Simulation summary

## tetragonal nickel indium oxide Ni<sub>2</sub>InO<sub>4</sub> (I4<sub>1</sub>/amd), H<sub>O</sub>, 1 out of 16
r2SCAN meta-GGA results
remark: doubtful: it includes the strain energy of another functional's geometry
substitution energy E<sub>sub</sub>: 2.61 eV

## tetragonal ScTiCu<sub>4</sub>GaAl (P4/mmm)
r2SCAN meta-GGA results
a: 4.276 Å
length of lattice vector c: 6.075 Å

## trigonal ordered Cd<sub>0.5</sub>Hg<sub>0.5</sub>Te (P3<sub>1</sub>21), Sb<sub>Hg</sub>, 1 out of 9
DFT (PBEsol) results
remark: doubtful
substitution energy E<sub>sub</sub>: 0.85 eV

## rhombohedral KClF<sub>2</sub> (R-3m)
r2SCAN meta-GGA results
formation energy: -1.81 eV per atom

## Fe2CoNi2 (R-3m), (10-11) surface, 8.5 Å film
PET-OMat-S (machine-learned potential) results
E<sub>surf</sub>: 2.40 J m⁻²

## tetragonal ScHf<sub>2</sub>Al<sub>9</sub> intermetallic (P4/mmm)
rev-vdW-DF2 results
DOS near E<sub>F</sub> (about ±0.4 eV): 0.364 states/eV per atom

## monoclinic tungsten titanium tin sulfide WTi<sub>2</sub>SnS<sub>8</sub> (C2/m)
r2SCAN meta-GGA results
DOS near E<sub>F</sub> (about ±0.4 eV): 0.348 states/eV per atom

## monoclinic ordered In<sub>0.375</sub>Ga<sub>0.25</sub>Al<sub>0.375</sub>As (Cm), neutral Al<sub>In</sub> (site 2 of 3), 48-atom cell, chemical potentials of the pure elements
DFT (PBEsol) results
remark: doubtful: it relaxed to a cell whose proportions differ from the given one's by over 8%
formation energy E<sub>f</sub>: -0.63 eV

## barium manganese iron phosphide BaMnFeP<sub>2</sub>, film, in (100) orientation,, around 8 angstroms thick, outermost manganese swapped out for vanadium
vdW-DF2 results
work function: 3.41 eV

## CdZn3Se2Te2 (R3m), (11-20) surface, 10.5 Å film
DFT (PBEsol) results
calculated E<sub>g</sub> (direct): 1.462 eV

## monoclinic hafnium titanium niobium nitride HfTi<sub>4</sub>NbN<sub>6</sub> (Pm), neutral V<sub>N</sub> (next to 1 Hf and 5 Ti), periodic cell with 24 atoms
TASK results
DOS near E<sub>F</sub> (about ±0.4 eV): 0.370 states/eV per atom

## Ca2RhPdSn4 (Amm2), Ag substituting for Rh, 1 in 4
BEEF-vdW results
DOS near E<sub>F</sub> (about ±0.4 eV): 0.382 states/eV per atom